ZrTiNbN3 (P3m1), shear strain of +3.6% between the [11-20] and [0001] directions by DFT-r2SCAN → density of electronic states g(E) within roughly 0.2 eV on either side of the Fermi level 0.386 states/eV per atom